Calculated properties

Calculations on the third transition state in the aqueous cleavage of the Si-O bond of Si(OH)2F-OH by HF with HCl (3 further explicit waters, etchant at 1 mol/L, its parts already together, associative path; at this point: Si-O breaks) with B3LYP-D4/C-PCM yield a Si–O(leaving group) distance of 2.185 angstrom and an absolute value of the imaginary frequency of 125 cm^-1. With r2SCAN+rVV10, we obtain for the reaction Ca* + 2 F* + SiI4(g) → Ca vacancy + CaFI(g) + SiFI3(g) at a top Ca atom (originally bonded to 7 F) on CaF2(111) (1.52 nm^2 surface supercell) (remark: this method missed its lab check on which materials etch) an overall reaction energy per atom removed of 5.60 eV. Calculations on N on O's site next to S on O's site in β-Ga2O3 [C2/m] (charge 0, spin 1/2, on the O site with 3 Ga at a mean 1.91 Å and the O site with 3 Ga at a mean 1.87 Å, about C1 symmetry, nucleus: S with 3 Ga at 2.19 to 2.28 Å, part of the defect, 3.21 Å from the atom with the most spin) with HSE06 (remark: this charge is never the stable one; the isotropic part lacks core polarization) yield a ³³S hfcc a_iso of 0.09 MHz and a dipolar part T of the ³³S hyperfine tensor (A∥ = A_iso + 2T) of 3.06 MHz. Calculations on an O atom (bonded to 4 Zn; 2.87 Å from the defect) at an O vacancy (charge 0; the missing O was bonded to 4 Zn; nearest metals Zn at 1.4 Å, Zn at 1.4 Å, Zn at 1.7 Å, Zn at 3.1 Å and Zn at 3.4 Å) in amorphous GaZnO_x (Ga/Zn = 1/2) with LAK on r2SCAN geometries (remark: such values missed their lab check; a learned potential made the glass) yield an oxygen-17 quadrupolar coupling C_Q of 1.87 MHz. With HSE06 on r2SCAN geometries, we obtain for an H atom (neighbours Ga at 1.74 Å (which has 3 O), Ga at 1.76 Å (3 O); nearest O at 2.65 and 2.70 Å) at an O vacancy holding one H (charge +1; as H on metal; the missing O was bonded to 1 In and 2 Ga; nearest metals Ga at 1.9 Å, Ga at 1.9 Å, In at 2.4 Å, In at 3.4 Å and Ga at 3.5 Å) in amorphous In-Ga oxide (In:Ga = 1:1) (remark: such values missed their lab check, which had only other elements; a learned potential made the glass; the sign means little, as η is near 1) a ²H quadrupolar coupling constant (C_Q) of 0.047 MHz and an EFG asymmetry parameter η of 0.88. Calculations on Cl diffusion along the Σ13 (431)[-111] symmetric tilt grain boundary in fcc Cu with r2SCAN (remark: this method missed its lab check; may depend on the cell's width) yield an activation energy difference relative to bulk diffusion, along the easiest direction of -0.20 eV and an activation enthalpy of s·δ·Dgb relative to volume diffusion, lowest-energy direction of -1.46 eV. Calculations on the recoil ejection of Hf from the surface of restructured clean monoclinic HfO2(001) slab (kick along the outward normal to the Hf atom, which has 5 Hf-O bonds to the surface and lies 0.92 Å below the highest atom, 1.06 nm² cell at 0 K, one trajectory after a recoil of 15.09 eV, the departing fragment being the kicked atoms with any ligands that hung on them, less any that have broken away) with r2SCAN molecular dynamics (remark: may be off, as the trajectory didn't conserve energy well) yield a fragment rise at 136.87 fs of 3.54 angstrom, a fragment rise at 174.1 fs of 4.03 angstrom and a fragment rise at 217.67 fs of 4.53 angstrom. With G0W0@ωB97X-D3(BJ)//ωB97X-D3(BJ), we obtain for gaseous CrO2Br (name: bromodioxochromium) (remark: not checked against measurements) a binding energy of occupied level 13, counted from the highest, with levels of like energy grouped of 15.4 eV, a binding energy of occupied level 14, counted from the highest, with levels of like energy grouped of 24.6 eV, a binding energy of occupied level 15, counted from the highest, with levels of like energy grouped of 29.1 eV and a binding energy of occupied level 16, counted from the highest, with levels of like energy grouped of 29.7 eV. Calculations on thermal ALD of Ni on Ni(111) from Ni(iPr-dad)2, then HI, then H2 (doses: 10 Pa for 2 s then 100 Pa for 10 s then 100 Pa for 10 s, with 5 s purges, iPr-dad: 1,4-diisopropyl-1,4-diazabutadiene) with a mean-field microkinetic model on rev-vdW-DF2 (worse than guessing on published processes) (remark: this model missed its lab check; the model has no sink for the precursor's carbon, so any that stays limits growth; no growth of Ni, with solid C favoured; that may be false, as this functional puts deposition too far uphill) yield a net growth per cycle of nickel at a deposition temperature of 100 °C of 0.00 atoms/nm². With r2SCAN, we obtain for interstitial lithium at the basal 30° Shockley partial with an silicon core in hexagonal SiC [P6_3mc, no. 186] (4H polytype, Burgers vector 1/3⟨1-100⟩, line along ⟨11-20⟩, glide plane (0001), core structure: glide set, with its core atoms paired along the line, one defect per 12.3 Å of line) (remark: this method missed its lab check in Si) a binding energy to the dislocation (positive = attractive) at a Fermi level 0.44 eV above the VBM of 0.86 eV and a binding energy to the dislocation (positive = attractive) at a Fermi level 2.44 eV above the VBM of 0.86 eV. With RPBE//rev-vdW-DF2, we obtain for HCOOH* → HCOO* + H*, Ru(0001), 3.1 Me-amd nm⁻² precoverage (1.59 nm² cell, Me-amd: N,N'-dimethylacetamidinate) an ETS − E(separately adsorbed products) of 0.77 eV. With r2SCAN+rVV10, we obtain for one H2 molecule in ZrSiO4 (amorphous) (lowest-energy solute site in one amorphous cell, centred 2.79 Å from the nearest atom of the solute-free host, minimum solute–host separation r(H–O) = 2.47 Å) (remark: not checked against measurements; a learned potential made the glass) an incorporation energy E_inc (free-gas reference, negative means bound) of -0.13 eV and a ZPE correction to E_sol of 0.07 eV. With optB88-vdW//rev-vdW-DF2, we obtain for the reaction Ti(N(CH3)2)2(Cp)* → Ti(N(CH3)2)2* + (Cp)* on Si/Ti-terminated C54-TiSi2(131) (axes a < b < c) (remark: this method puts whole depositions too far uphill) a ΔrE for separately adsorbed species of -0.68 eV. With r2SCAN on HSE06 geometries, we obtain for the Mg_Al–Y_Al center in alpha-Al2O3 (charge 0, spin 1/2, about C1 symmetry, nucleus: O with 2 Al at 1.85 to 1.92 Å, 1 Mg at 2.00 Å and 1 Y at 2.11 Å, 2.22 Å from the atom with the most spin) a ¹⁷O CQ of -4.52 MHz and a Voronoi spin population of the atom of 0.287 electrons. With PBE0-D3(BJ)//ωB97X-D3(BJ), we obtain for the gas-phase ligand exchange MoHCp(CO)3 + SiH3N(CH3)2 → Mo(N(CH3)2)Cp(CO)3 + SiH4 (remark: not checked against measurements; part of the path wasn't followed, so the barrier may be higher) an enthalpy of activation at 298 K (singlet pathway, from separated reactants) of 233.0 kJ/mol. Calculations on the HfSi(210) surface reaction HCO* → CO* + H* (Si-terminated slab, cell edges b < c < a) with r2SCAN+rVV10//rev-vdW-DF2 (remark: the same calculation in rev-vdW-DF2 missed its lab check) yield a forward barrier Ea,fwd, referenced to the adsorbed reactant of 0.68 eV.